Simulation summary

crystal; case; theory; remark; result
amorphous In-Ga-Zn oxide (In:Ga:Zn = 10:1:1); "O atom (bonded to 3 In; 3.19 Å from the defect) at an O vacancy (charge 0; the missing O was bonded to 3 In and 1 Ga; nearest metals Ga at 1.7 Å, In at 1.9 Å, In at 2.4 Å, In at 2.9 Å and In at 3.5 Å)"; r²SCAN; "not checked against measurements; a learned potential made the glass; with the core hole its sign may differ"; "O 1s binding energy shift without final-state effects, relative to the O average in the defect-free film -0.12 eV; initial-state O 1s core-level shift (CLS) from the same atom's binding energy in the pristine structure 0.18 eV"
non-crystalline In-Ga oxide of metal composition In:Ga = 1:2; "O atom (bonded to 3 Ga; 3.95 Å from the defect) at an O vacancy (charge +2; the missing O was bonded to 2 In and 1 Ga; nearest metals In at 1.6 Å, Ga at 2.6 Å, In at 2.6 Å, Ga at 3.1 Å and Ga at 3.6 Å)"; r²SCAN; "not checked against measurements; a learned potential made the glass; includes a lasting rearrangement of the glass; without the cell's charged background, about 0.2 eV higher per unit of positive charge; with the core hole its sign may differ"; "O 1s binding energy shift without final-state effects, relative to the O average in the defect-free film 0.57 eV; initial-state O 1s core-level shift (CLS) from the same atom's binding energy in the pristine structure -0.21 eV"
a-In–Ga–Zn–O with cation ratio In:Ga:Zn = 2:1:3; "O atom (bonded to 2 Ga and 1 Zn; 2.61 Å from the defect) at an O vacancy holding one H (charge -1; as H on metal; the missing O was bonded to 2 In and 2 Zn; nearest metals In at 1.4 Å, In at 2.3 Å, Zn at 2.4 Å, Zn at 3.1 Å and Zn at 3.1 Å)"; r²SCAN; "not checked against measurements; a learned potential made the glass; it may ionize in a larger cell; metals trap two of the electrons, and in HSE06 such forms are almost never as stable as charge +1; without the cell's charged background, about 0.2 eV higher per unit of positive charge; with the core hole its sign may differ"; "O 1s binding energy shift without final-state effects, relative to the O average in the defect-free film 0.12 eV; initial-state O 1s core-level shift (CLS) from the same atom's binding energy in the pristine structure -0.07 eV"
amorphous In-Ga oxide (In:Ga = 2:1); "O atom (bonded to 1 In and 2 Ga; 2.95 Å from the defect) at an O vacancy holding two H (charge +2; as one H on metal and a hydroxyl; the missing O was bonded to 1 In and 2 Ga; nearest metals Ga at 1.8 Å, Ga at 2.0 Å, In at 2.6 Å, In at 3.3 Å and In at 3.3 Å)"; r²SCAN; "not checked against measurements; a learned potential made the glass; includes a lasting rearrangement of the glass; without the cell's charged background, about 0.2 eV higher per unit of positive charge; with the core hole its sign may differ"; "O 1s binding energy shift without final-state effects, relative to the O average in the defect-free film -0.26 eV; initial-state O 1s core-level shift (CLS) from the same atom's binding energy in the pristine structure 0.09 eV"
amorphous In-Ga-Zn oxide (In:Ga:Zn = 1:4:1); "O atom (bonded to 1 In, 1 Ga and 1 Zn; 2.77 Å from the defect) at interstitial H (charge +1; as a hydroxyl; nearest metals Ga at 2.3 Å, Zn at 2.3 Å, Ga at 2.4 Å, Ga at 2.5 Å and In at 2.8 Å)"; r²SCAN; "not checked against measurements; a learned potential made the glass; without the cell's charged background, about 0.2 eV higher per unit of positive charge; with the core hole its sign may differ"; "O 1s binding energy shift without final-state effects, relative to the O average in the defect-free film -0.41 eV; initial-state O 1s core-level shift (CLS) from the same atom's binding energy in the pristine structure 0.21 eV"
non-crystalline In-Zn oxide of metal composition In:Zn = 5:1; "O atom (bonded to 3 In; 3.08 Å from the defect) at an O vacancy with one H 2.1 Å away (charge -1; as H on metal; the missing O was bonded to 3 In; the metals nearest to the vacant site are In at 1.7 Å, In at 1.8 Å, In at 2.2 Å, In at 3.6 Å and In at 3.9 Å)"; r²SCAN; "not checked against measurements; a learned potential made the glass; the structure isn't a minimum in HSE06; metals trap two of the electrons, and in HSE06 such forms are almost never as stable as charge +1; without the cell's charged background, about 0.2 eV higher per unit of positive charge; with the core hole its sign may differ"; "O 1s binding energy shift without final-state effects, relative to the O average in the defect-free film -0.22 eV; initial-state O 1s core-level shift (CLS) from the same atom's binding energy in the pristine structure 0.27 eV"
non-crystalline Ga-Zn oxide of metal composition Ga:Zn = 2:1; "O atom (bonded to 2 Ga and 1 Zn; 3.15 Å from the defect) at interstitial H (charge -1; as H on metal; nearest metals Ga at 1.6 Å, Zn at 1.8 Å, Zn at 3.0 Å, Ga at 3.4 Å and Ga at 3.4 Å)"; r²SCAN; "not checked against measurements; a learned potential made the glass; usually not the lowest form at this charge; without the cell's charged background, about 0.2 eV higher per unit of positive charge; with the core hole its sign may differ"; "O 1s binding energy shift without final-state effects, relative to the O average in the defect-free film -0.08 eV; initial-state O 1s core-level shift (CLS) from the same atom's binding energy in the pristine structure -0.03 eV"
a-In–Ga–Zn–O with cation ratio In:Ga:Zn = 1:1:4; "O atom (bonded to 4 Zn; 3.16 Å from the defect) at interstitial H (charge +1; as a hydroxyl; nearest metals Zn at 2.4 Å, Zn at 2.4 Å, Zn at 2.5 Å, Zn at 2.7 Å and In at 2.7 Å)"; r²SCAN; "not checked against measurements; a learned potential made the glass; without the cell's charged background, about 0.2 eV higher per unit of positive charge; with the core hole its sign may differ"; "O 1s binding energy shift without final-state effects, relative to the O average in the defect-free film 0.05 eV; initial-state O 1s core-level shift (CLS) from the same atom's binding energy in the pristine structure -0.03 eV"
amorphous In-Ga-Zn oxide (In:Ga:Zn = 1:3:6); "O atom (bonded to 1 Ga and 2 Zn; 3.31 Å from the defect) at an O vacancy (charge +2; the missing O was bonded to 1 Ga and 3 Zn; nearest metals Zn at 2.0 Å, Zn at 2.0 Å, Ga at 2.2 Å, Zn at 2.8 Å and Ga at 3.0 Å)"; r²SCAN; "not checked against measurements; a learned potential made the glass; includes a lasting rearrangement of the glass; without the cell's charged background, about 0.2 eV higher per unit of positive charge; with the core hole its sign may differ"; "O 1s binding energy shift without final-state effects, relative to the O average in the defect-free film -0.36 eV; initial-state O 1s core-level shift (CLS) from the same atom's binding energy in the pristine structure -0.01 eV"
amorphous In-Ga-Zn oxide (In:Ga:Zn = 3:1:2); "O vacancy holding one H (charge -1; with two electrons trapped on metals)"; r²SCAN; "not checked against measurements; a learned potential made the glass; without the cell's charged background, about 0.2 eV higher per unit of positive charge; with the core hole its sign may differ; most sites may ionize in a larger cell; some sites aren't minima in HSE06; some sites include a lasting rearrangement of the glass; most sites are probably less stable than at charge +1"; "initial-state O 1s BE shift (avg. over O within 4 Å of the defect vs. same atoms without it, avg. of 22 sites) -0.06 eV; initial-state ΔEB(O 1s) (mean for the defect's O neighbors within 4 Å, referenced to the same atoms in the defect-free cell, lowest of 22 sites) -0.22 eV; highest of 22 per-site averages of the initial-state O 1s XPS binding energy shift for oxygen within 4 Å of the defect, with respect to the same atoms in its absence 0.12 eV"
non-crystalline In-Zn oxide of metal composition In:Zn = 1:2; "O atom (neighbours Zn at 1.88 Å (which has 3 O), Zn at 1.99 Å (4 O), Zn at 2.14 Å (4 O), In at 2.20 Å (6 O); 3.05 Å from the defect) at an O vacancy (charge +2; the missing O was bonded to 4 Zn; nearest metals Zn at 2.0 Å, Zn at 2.1 Å, Zn at 2.3 Å, Zn at 2.5 Å and Zn at 3.5 Å)"; r²SCAN; "not checked against measurements; a learned potential made the glass; includes a lasting rearrangement of the glass; without the cell's charged background, about 0.2 eV higher per unit of positive charge; with the core hole its sign may differ"; "O 1s binding energy shift without final-state effects, relative to the O average in the defect-free film 0.36 eV; initial-state O 1s core-level shift (CLS) from the same atom's binding energy in the pristine structure 0.42 eV"
amorphous In-Ga-Zn oxide (In:Ga:Zn = 5:1:6); "O atom (bonded to 1 In, 1 Ga and 2 Zn; 3.65 Å from the defect) at interstitial H (charge +1; as a hydroxyl; nearest metals Zn at 2.4 Å, Zn at 2.4 Å, In at 2.6 Å, Ga at 2.7 Å and In at 2.9 Å)"; r²SCAN; "not checked against measurements; a learned potential made the glass; without the cell's charged background, about 0.2 eV higher per unit of positive charge; with the core hole its sign may differ"; "O 1s binding energy shift without final-state effects, relative to the O average in the defect-free film 0.05 eV; initial-state O 1s core-level shift (CLS) from the same atom's binding energy in the pristine structure 0.05 eV"
non-crystalline In-Ga oxide of metal composition In:Ga = 1:1; "O atom (bonded to 3 In and 1 Ga; to 3 In without the defect; 2.34 Å from the defect) at an O vacancy holding one H (charge +1; as H on metal; the missing O was bonded to 2 In and 1 Ga; nearest metals Ga at 1.7 Å, In at 2.2 Å, In at 2.3 Å, In at 3.6 Å and In at 3.7 Å)"; r²SCAN; "not checked against measurements; a learned potential made the glass; without the cell's charged background, about 0.2 eV higher per unit of positive charge; with the core hole its sign may differ"; "O 1s binding energy shift without final-state effects, relative to the O average in the defect-free film 0.09 eV; initial-state O 1s core-level shift (CLS) from the same atom's binding energy in the pristine structure 0.37 eV"
a-In–Ga–Zn–O with cation ratio In:Ga:Zn = 4:1:1; "O atom (bonded to 1 In, 1 Ga and 2 Zn; 3.95 Å from the defect) at an O vacancy with one H 3.2 Å away (charge -1; as H on metal; the missing O was bonded to 2 In, 1 Ga and 1 Zn; the metals nearest to the vacant site are Ga at 1.5 Å, In at 1.9 Å, In at 2.1 Å, Ga at 3.7 Å and In at 3.8 Å)"; r²SCAN; "not checked against measurements; a learned potential made the glass; it may ionize in a larger cell; metals trap two of the electrons, and in HSE06 such forms are almost never as stable as charge +1; includes a lasting rearrangement of the glass; without the cell's charged background, about 0.2 eV higher per unit of positive charge; with the core hole its sign may differ"; "O 1s binding energy shift without final-state effects, relative to the O average in the defect-free film -0.05 eV; initial-state O 1s core-level shift (CLS) from the same atom's binding energy in the pristine structure 0.03 eV"
non-crystalline Ga-Zn oxide of metal composition Ga:Zn = 5:1; "O atom (bonded to 3 Ga; 2.61 Å from the defect) at interstitial H (charge -1; as H on metal; nearest metals Ga at 1.6 Å, Ga at 1.7 Å, Ga at 2.8 Å, Ga at 3.0 Å and Ga at 3.1 Å)"; r²SCAN; "not checked against measurements; a learned potential made the glass; usually not the lowest form at this charge; without the cell's charged background, about 0.2 eV higher per unit of positive charge; with the core hole its sign may differ"; "O 1s binding energy shift without final-state effects, relative to the O average in the defect-free film -0.06 eV; initial-state O 1s core-level shift (CLS) from the same atom's binding energy in the pristine structure -0.25 eV"
Ga₂O₃ in the amorphous phase; "O atom (bonded to 3 Ga; 3.63 Å from the defect) at interstitial H (charge +1; as a hydroxyl; nearest metals Ga at 2.3 Å, Ga at 2.4 Å, Ga at 2.7 Å, Ga at 2.7 Å and Ga at 3.0 Å)"; r²SCAN; "not checked against measurements; a learned potential made the glass; without the cell's charged background, about 0.2 eV higher per unit of positive charge; with the core hole its sign may differ"; "O 1s binding energy shift without final-state effects, relative to the O average in the defect-free film 0.27 eV; initial-state O 1s core-level shift (CLS) from the same atom's binding energy in the pristine structure 0.26 eV"
non-crystalline Ga-Zn oxide of metal composition Ga:Zn = 1:2; "O atom (bonded to 3 Zn; 3.40 Å from the defect) at an O vacancy (charge +2; the missing O was bonded to 2 Ga and 1 Zn; nearest metals Zn at 2.8 Å, Ga at 2.9 Å, Ga at 3.0 Å, Zn at 3.0 Å and Ga at 3.3 Å)"; r²SCAN; "not checked against measurements; a learned potential made the glass; includes a lasting rearrangement of the glass; without the cell's charged background, about 0.2 eV higher per unit of positive charge; with the core hole its sign may differ"; "O 1s binding energy shift without final-state effects, relative to the O average in the defect-free film -0.56 eV; initial-state O 1s core-level shift (CLS) from the same atom's binding energy in the pristine structure 0.12 eV"
a-In–Ga–Zn–O with cation ratio In:Ga:Zn = 5:1:3; "O atom (of a hydroxyl; neighbours Zn at 2.04 Å (which has 4 O), Zn at 2.04 Å (4 O), In at 2.26 Å (6 O); H at 0.978 Å; 0.98 Å from the defect) at interstitial H (charge -1; as a hydroxyl; nearest metals Zn at 2.6 Å, In at 2.6 Å, Ga at 2.6 Å, Zn at 2.6 Å and Ga at 2.7 Å)"; r²SCAN; "not checked against measurements; a learned potential made the glass; it may ionize in a larger cell; metals trap two of the electrons, and in HSE06 such forms are almost never as stable as charge +1; includes a lasting rearrangement of the glass; without the cell's charged background, about 0.2 eV higher per unit of positive charge; with the core hole its sign may differ"; "O 1s binding energy shift without final-state effects, relative to the O average in the defect-free film 0.47 eV; initial-state O 1s core-level shift (CLS) from the same atom's binding energy in the pristine structure 0.23 eV"
a-In–Ga–Zn–O with cation ratio In:Ga:Zn = 3:2:1; "O atom (bonded to 2 In, 1 Ga and 1 Zn; 3.35 Å from the defect) at an O vacancy holding one H (charge -1; as H on metal; the missing O was bonded to 2 In, 1 Ga and 1 Zn; nearest metals Ga at 1.9 Å, Zn at 2.1 Å, In at 2.2 Å, In at 2.4 Å and In at 3.6 Å)"; r²SCAN; "not checked against measurements; a learned potential made the glass; it may ionize in a larger cell; metals trap two of the electrons, and in HSE06 such forms are almost never as stable as charge +1; without the cell's charged background, about 0.2 eV higher per unit of positive charge; with the core hole its sign may differ"; "O 1s binding energy shift without final-state effects, relative to the O average in the defect-free film -0.22 eV; initial-state O 1s core-level shift (CLS) from the same atom's binding energy in the pristine structure 0.03 eV"
amorphous Ga-Zn oxide (Ga:Zn = 1:5); "O atom (bonded to 4 Zn; 3.60 Å from the defect) at interstitial H (charge -1; as a hydroxyl; nearest metals Zn at 2.5 Å, Zn at 2.5 Å, Zn at 2.6 Å, Zn at 2.6 Å and Zn at 2.9 Å)"; r²SCAN; "not checked against measurements; a learned potential made the glass; it may ionize in a larger cell; metals trap two of the electrons, and in HSE06 such forms are almost never as stable as charge +1; includes a lasting rearrangement of the glass; without the cell's charged background, about 0.2 eV higher per unit of positive charge; with the core hole its sign may differ"; "O 1s binding energy shift without final-state effects, relative to the O average in the defect-free film -0.05 eV; initial-state O 1s core-level shift (CLS) from the same atom's binding energy in the pristine structure -0.19 eV"
non-crystalline In-Ga oxide of metal composition In:Ga = 1:5; "O atom (bonded to 1 In and 2 Ga; 2.94 Å from the defect) at an O vacancy holding one H (charge +1; as H on metal; the missing O was bonded to 1 In and 2 Ga; nearest metals Ga at 1.6 Å, Ga at 2.0 Å, In at 2.5 Å, Ga at 3.3 Å and Ga at 3.6 Å)"; r²SCAN; "not checked against measurements; a learned potential made the glass; without the cell's charged background, about 0.2 eV higher per unit of positive charge; with the core hole its sign may differ"; "O 1s binding energy shift without final-state effects, relative to the O average in the defect-free film -0.07 eV; initial-state O 1s core-level shift (CLS) from the same atom's binding energy in the pristine structure 0.26 eV"
In₂O₃ in the amorphous phase; O atom (neighbours In at 2.09 Å (which has 4 O), In at 2.22 Å (6 O), In at 2.24 Å (6 O), In at 2.45 Å (6 O)), defect-free, quenched sample 7; r²SCAN; "not checked against measurements; a learned potential made the glass"; O 1s binding energy shift without final-state effects, relative to the O average in the defect-free film 0.22 eV
amorphous In-Zn oxide (In:Zn = 1:1); "O atom (bonded to 4 In; 2.95 Å from the defect) at an O vacancy holding two H (charge +2; as one H on metal and a hydroxyl; the missing O was bonded to 2 In and 2 Zn; nearest metals Zn at 1.9 Å, In at 2.1 Å, Zn at 2.6 Å, In at 3.0 Å and In at 3.6 Å)"; r²SCAN; "not checked against measurements; a learned potential made the glass; without the cell's charged background, about 0.2 eV higher per unit of positive charge; with the core hole its sign may differ"; "O 1s binding energy shift without final-state effects, relative to the O average in the defect-free film -0.23 eV; initial-state O 1s core-level shift (CLS) from the same atom's binding energy in the pristine structure -0.06 eV"
amorphous In-Zn oxide (In:Zn = 1:3); "O atom (neighbours Zn at 1.91 Å (which has 4 O), Zn at 1.94 Å (3 O), Zn at 2.00 Å (3 O), In at 2.16 Å (5 O); 2.59 Å from the defect) at an O vacancy holding one H (charge +1; as H on metal; the missing O was bonded to 1 In and 3 Zn; nearest metals Zn at 2.0 Å, Zn at 2.1 Å, In at 2.4 Å, Zn at 2.8 Å and Zn at 3.4 Å)"; r²SCAN; "not checked against measurements; a learned potential made the glass; without the cell's charged background, about 0.2 eV higher per unit of positive charge; with the core hole its sign may differ"; "O 1s binding energy shift without final-state effects, relative to the O average in the defect-free film 0.25 eV; initial-state O 1s core-level shift (CLS) from the same atom's binding energy in the pristine structure 0.39 eV"